DFT results

Crystal  Symmetry  System  Method  Density of states N(E) averaged over approximately E_F ± 0.2 eV [states/eV per atom]
Y3AsS2  Immm, No. 71  (100) face, 5.9 Å thick film  rev-vdW-DF2  0.456
Ga2MoTi3  Cmmm, No. 65  -  r²SCAN  0.356